Calculated properties

SevenNet-0 (machine-learned potential) gives a (100)-oriented surface of Cu₂GeSe₃ (Cmc2₁, no. 36) (17.5 Å film) a surface energy per unit area of 0.2 J/m^2. DFT-LDA gives a (010)-oriented surface of AgAlS₂ (Pna2₁, no. 33) (11.8 Å film) (remark: doubtful: it includes the strain energy of another functional's geometry) a surface energy per unit area of 0.6 J/m^2. DFT-LDA gives a (111)-oriented surface of Sc₃Sn (Pm3̄m, no. 221) (5.1 Å film) (remark: doubtful: it includes the strain energy of another functional's geometry) a surface energy per unit area of 1.3 J/m^2. BEEF-vdW predicts that a (110)-oriented surface of HfCu₂In (Fm3̄m, no. 225) (8.9 Å film) (remark: doubtful: it includes the strain energy of another functional's geometry) has a surface energy per unit area of 1.4 J/m^2. PBEsol+D3(BJ) gives a (100)-oriented surface of K₂HOCl (P2₁/m, no. 11) (12.1 Å film) (remark: doubtful: it includes the strain energy of another functional's geometry) a surface energy per unit area of 0.4 J/m^2. MACE-MPA-0 (machine-learned potential) gives the (110) surface of RuCuAl2 (Fm-3m) (6.3 Å film) a surface energy per unit area of 1.4 J/m^2. DFT (r2SCAN) gives a (100)-oriented surface of InGa₂Sn (P4/nmm, no. 129) (4.9 Å film) a surface energy per unit area of 0.3 J/m^2. rigid-ion Morse (force field) gives the (100) surface of Ca2Zr3O8 (C2/m) (5.2 Å film) a surface energy per unit area of 0.7 J/m^2. DFT (PBEsol) predicts that a (112̄0)-oriented surface of Hf₆CN₂ (P3̄1m, no. 162) (5.6 Å film) has a surface energy per unit area of 2.7 J/m^2. PET-MAD-S 1.6 (machine-learned potential) gives a (001)-oriented surface of YScGa (Pnma, no. 62) (8.2 Å film) a surface energy per unit area of 1.3 J/m^2. HISS gives a (010)-oriented surface of HfTi₇N₄ (Imm2, no. 44) (3.5 Å film) (remark: doubtful: it includes the strain energy of another functional's geometry) a surface energy per unit area of 2.6 J/m^2. HISS predicts that a (0001)-oriented surface of ScTi₃In₃ (P6₃/m, no. 176) (7.0 Å film) (remark: doubtful: it includes the strain energy of another functional's geometry) has a surface energy per unit area of 1.3 J/m^2. TM gives a (010)-oriented surface of PbCd₂Se₃ (C2/c, no. 15) (18.5 Å film) (remark: doubtful: it includes the strain energy of another functional's geometry) a surface energy per unit area of 0.4 J/m^2. r²SCAN+D3(BJ)-ATM gives a (100)-oriented surface of Cs₂UO₄ (I4/mmm, no. 139) (4.4 Å film) a surface energy per unit area of 0.6 J/m^2. DFT (r2SCAN) predicts that the (100) surface of Mg5Pt3 (I4/mcm) (10.2 Å film) has a surface energy per unit area of 1.3 J/m^2. PET-OMAD-S (machine-learned potential) gives a (110)-oriented surface of CsPdCl₃ (Ibam, no. 72) (8.3 Å film) a surface energy per unit area of 0.1 J/m^2. MACE-MPA-0 (machine-learned potential) gives a (100)-oriented surface of Ni₂AuCu (I4̄m2, no. 119) (3.7 Å film) a surface energy per unit area of 1.5 J/m^2. HISS predicts that a (100)-oriented surface of Cs₃AuGe₄ (Pmmn, no. 59) (17.8 Å film) (remark: doubtful: it includes the strain energy of another functional's geometry) has a surface energy per unit area of 0.3 J/m^2. DFT-LDA predicts that a (100)-oriented surface of Y₆In₅Ga (Cmmm, no. 65) (7.8 Å film) (remark: doubtful: it includes the strain energy of another functional's geometry) has a surface energy per unit area of 1.2 J/m^2. hybrid DFT (HSE06) gives a (110)-oriented surface of tetragonal CeC₂ (I4/mmm, no. 139) (13.1 Å film) (remark: doubtful: it includes the strain energy of another functional's geometry) a surface energy per unit area of 0.8 J/m^2. DFT (PBEsol) predicts that a (100)-oriented surface of SnGeTe₂ (Fdd2, no. 43) (10.8 Å film) has a surface energy per unit area of 0.4 J/m^2. DFT (PBEsol) predicts that a (112̄0)-oriented surface of MgCrF₆ (P312, no. 149) (4.8 Å film) has a surface energy per unit area of 0.3 J/m^2. r²SCAN+rVV10 predicts that a (110)-oriented surface of Ti₃IrO (Cmcm, no. 63) (8.6 Å film) (remark: doubtful: it includes the strain energy of another functional's geometry) has a surface energy per unit area of 2.5 J/m^2. DFT (PBEsol) predicts that a (112̄0)-oriented surface of Ge₂STe (R3m, no. 160) (4.0 Å film) has a surface energy per unit area of 0.3 J/m^2.